Task: estimate the r2SCAN meta-GGA result for Mn hopping between interstitial positions in c-boron nitride (path: the lowest for long-range travel, charge +2) (remark: a change of spin could lower the barrier; not checked against measurements).
Answer: migration energy 2.78 eV

Q: What does HSE06 hybrid DFT give for Mg-site Li paired with Mg-site Li (Li_Mg–Li_Mg) in magnesium monoxide (charge 0, spin 1, about D2h symmetry, nucleus: O with 6 Mg at 2.10 to 2.17 Å, 2.77 Å from the atom with the most spin, mean of 2 alike) (remark: HSE06, which gave the structure, may spread the hole too far)?
A: The ¹⁷O A_iso is -6.76 MHz, the uniaxial hyperfine constant b of the oxygen-17 nucleus (A∥ = a + 2b) is -9.86 MHz, the ¹⁷O quadrupole coupling constant is -2.45 MHz, the asymmetry parameter η is 0.19, the site spin magnetisation (Voronoi-cell integration) is 0.116 electrons and the integrated s spin density inside the atomic PAW sphere is 0.003 electrons.